Crystal  System  Method  Remark  Core-level Hf 4f7/2 binding energy (from the vacuum level of the adsorbate-free surface, calibrated to one measured line) [eV]
hydroxylated (-111) surface of monoclinic HfO2 with 2.3 terminal and 2.3 bridging OH groups per nm²  surface Hf atom (bonded to 6 O, and to C of the adsorbate; 1.6 Å below the adsorbate-free surface's top heavy atom) beside intact adsorbed (2,4-dimethylpentadienyl)(ethylcyclopentadienyl)ruthenium, 0.76 nm⁻² coverage  HSE06 ΔSCF on r2SCAN+rVV10 geometries  its lab check passed, but had no case like this; its calibration, in a metal, may not carry over; less sure for a transition metal in a compound  21.53